| compound | space group | system | theory | result | experiment |
|---|---|---|---|---|---|
| Ir2ZnC2 | I4/mmm | - | DFT (PBE) | density 13.02 g/cc; mean nearest-neighbor separation 2.202 Å; lattice parameter along the a axis 3.323 Å; unit cell dimension c 10.95 Å; mean C-site bond distance (CN = 8) 2.200 Å | - |
| ZnIn₂Se₄ | Ama2, no. 40 | - | DFT (PBEsol) | density 5.457 g/cc; mean nearest-neighbor separation 2.519 Å; lattice parameter along the a axis 8.046 Å; unit cell dimension b 8.032 Å; unit cell dimension c 11.51 Å | ZnIn2Se4 (defect chalcopyrite, I-4): density 5.44 g/cm³ |
| Ba₂PbSnCl₈ | P4mm, no. 99 | - | PBE+D3(BJ) | density 4.293 g/cc; mean nearest-neighbor separation 2.848 Å; lattice parameter along the a axis 5.419 Å; unit cell dimension c 11.65 Å; average distance from the Cl site to its first coordination shell 2.943 Å | - |
| SnHfSi₂O₈ | C2, no. 5 | - | DFT (PBE) | density 3.204 g/cc; mean nearest-neighbor separation 1.686 Å; lattice parameter along the a axis 7.873 Å; unit cell dimension b 8.104 Å; unit cell dimension c 7.821 Å; lattice parameter β (conventional cell) 90.56 ° | - |
| rock-salt ScS | Fm-3m | -0.75% biaxial strain in the (110) plane | DFT (PBEsol) | density 3.772 g/cc; mean nearest-neighbor separation 2.557 Å; minimum distance from S to its nearest neighbors 2.557 Å; maximum distance from S to its first-shell neighbors 2.575 Å; strain component in the direction normal to (110) 0.637 % | unstrained ScS (Fm-3m): density 3.59 g/cm³ (pycnometry) |
| NbMoAl₄ | F222, no. 22 | - | DFT (PBE) | density 5.090 g/cc; mean nearest-neighbor separation 2.696 Å; lattice parameter along the a axis 5.034 Å; unit cell dimension b 8.429 Å; unit cell dimension c 9.127 Å; mean Nb-site bond distance (CN = 10) 2.793 Å | - |
| Fe₃Si | Pm3̄m, no. 221 | - | DFT (PBEsol) | density 7.415 g/cc; mean nearest-neighbor separation 2.493 Å; lattice parameter along the a axis 3.525 Å; mean Fe-site bond distance (CN = 12) 2.493 Å | Fe3Si (D0_3, Fm-3m): density 7.25 g/cm³ (from lattice parameters) |
| ZrPtS₄ | P3̄m1, no. 164 | - | rev-vdW-DF2 | density 5.617 g/cc; mean nearest-neighbor separation 2.483 Å; lattice parameter along the a axis 3.604 Å; unit cell dimension c 10.90 Å; mean Zr-site bond distance (CN = 6) 2.557 Å | - |